Calculations on Al on Ga's site with added H near the interface of amorphous Al2O3 on β-Ga2O3(-201) (0.5 Å into the β-Ga2O3 from interface 1) with HSE06 (remark: one site in one model; shallow levels aren't counted) yield a stable charge across the gap of β-Ga2O3 of 1 e.